Sr3Ga2P4 (C2/c), antisite strontium on the gallium sublattice by r²SCAN with HSE06 band edges -> E(+/-) - E_VBM 0.47 eV, E_CBM - E(+/-) 1.30 eV
AlPO4-31 (R-3), (02-21) face, outermost layer half a layer of O, subsurface O, half a layer of O and O, from the bulk band edges by HSE06 -> conduction band minimum below the vacuum level 2.83 eV
Na3DyCl6 (P21/c), magnesium-for-dysprosium substitution by r²SCAN+rVV10 with HSE06 band edges -> emission FWHM at 300 K for electron capture in charge state 0 0.78 eV
PbSe2 (Pa-3), nitrogen-for-selenium substitution, under the most favorable growth conditions for the defect by r²SCAN+rVV10 with HSE06 band edges -> formation energy ΔE_f with the Fermi level at the center of the bandgap 1.60 eV
V4CP2 (P-62m) by r²SCAN -> computed band-gap energy 0.00 eV
ordered ZnSe0.5S0.5 (R3m), lithium-for-zinc substitution, Wyckoff position 3a (0, 0, 0.49) by r²SCAN with HSE06 band edges -> E(0/-) - E_VBM 0.10 eV, E_CBM - E(0/-) 2.51 eV
beta-SnB4O7, (010) face, outermost layer Sn (out of SnB2), subsurface 2 O, 2 B (out of SnB2) and O, from the bulk band edges by HSE06 -> VBM depth below vacuum 5.64 eV
ilmenite ZnSnO3, zinc vacancy by r²SCAN with HSE06 band edges -> unpaired-spin count for q = +4 0.00, unpaired-spin count for q = +3 1, unpaired-spin count for q = +2 2, unpaired-spin count for q = -1 1, unpaired-spin count for q = -2 0.00
wurtzite GaN, interstitial hydrogen adjacent to a silicon-for-gallium substitution by r²SCAN -> pair binding energy (positive means attraction) for Si_Ga• + H_i• → (Si_Ga–H_i)•• -0.36 eV, pair binding energy (positive means attraction) for Si_Ga• + H_i′ → (Si_Ga–H_i)× 0.64 eV
rock-salt CaS, interstitial sulfur by r²SCAN with HSE06 band edges -> emission FWHM at 300 K for electron capture in charge state +1 0.40 eV
Sc2MgSi2 (P4/mbm), (201) face, outermost layer Si, subsurface Sc by r²SCAN -> surface formation energy 1.40 J m⁻²
CuAlxSc1−xO2 (x = 0.1) (R-3m), random mixed crystal by r²SCAN -> heat of mixing 13.8 meV per atom, symmetric Margules parameter W 0.614 eV per shared site, calculated density 4.64 g cm⁻³, excess volume relative to Vegard's law 0.0 %